Calculated properties

Experimentally, Ar (Fm-3m) has an electron mass of 0.45 m_e (solid, from Wannier series of methyl iodide impurity, impurity absorption spectra). With mTASK, we obtain for face-centered cubic argon a CBM effective mass of 0.61 m₀.
Calculations on Al5PAs4 [No. 44] with r2SCAN (remark: doubtful) yield a CBM effective mass of 0.32 m₀.
With SCAN, we obtain for Na4TeO5 [No. 79] (+1% (110) biaxial strain, out-of-plane dimension fixed) a CBM effective mass of 0.48 m₀.
With MGGAC, we obtain for Ti3Si5C8 [P3m1] a CBM effective mass of 1.44 m₀.